Computed values

compound, symmetry, theory, hole mass (harmonic mean over directions) [m_e]
ordered AlP₀.₅As₀.₅, #8, DFT-LDA, 0.278